Within r2SCAN+U, CrLiSi2O6 pyroxene (C2/c) is found to have a B0 of 136 GPa.
Y2AuGa3 (Cm) was studied in DFT-r2SCAN, where its B0 equals 89 GPa.